{"formula": "clean Si(001) 2×1", "case": "reaction AsH2C(CH3)3(g) → AsHC(CH3)3* + H* (dissociative adsorption) at the two atoms of one dimer (bare Si and bare Si), 2.36 nm² supercell", "xc": "r²SCAN+rVV10", "remark": "not checked against measurements", "adsorption energy of the reactant before it reacts (negative values mean binding) [eV]": -1.50, "reaction energy from separated reactants to product [eV]": -2.64}
{"formula": "alpha-cristobalite SiO2 (101) surface, single silanol coverage 4.9 /nm²", "case": "reaction O-H* + MgCp2 → O-Mg(C5H5)* + CpH (first ligand exchange), 1.63 nm² supercell", "xc": "HSE06-D3(BJ)//r²SCAN+rVV10", "remark": "not checked against measurements", "adsorption energy of the reactant before it reacts (negative values mean binding) [eV]": -0.92, "E_rxn (separated products vs. separated reactants) [eV]": -0.42, "reaction energy at the most stable site found, from separated reactants to separated products [eV]": -0.87, "reaction energy from separated reactants to adsorbed products, before desorption [eV]": -1.06, "energy required to desorb the gaseous product [eV]": 0.64}